Simulation summary

γ-manganese(II) selenide(10$\bar{1}$0), film thickness 3.6 Å; PBEsol (remark: not the ground state); specific surface energy 0.39 J m⁻²
fcc nickel(111), film thickness 12.0 Å; r2SCAN; mean density of states in a window of roughly ±0.2 eV centred on E$_F$ 1.150 states/eV per atom; spin polarization near the Fermi level -74.40 %; largest local spin magnetic moment μ$_{spin}$ 0.798 Bohr magnetons